Computed values

| crystal | system | functional | remark | quadrupole coupling eQVzz/h of ⁸⁷Sr [MHz] | net spin on the atom (in its Voronoi cell) [electrons] |
|---|---|---|---|---|---|
| antiferrodistortive SrTiO3 | Ti-site Ru, charge +1, spin 3/2, about C1 symmetry, nucleus: Sr with 12 O at 2.66 to 2.85 Å, 3.4 Å from the atom with the most spin, mean of 3 alike | PBEsol on HSE06 geometries | some of the distortion may be the host's own | 5.13 | 0.004 |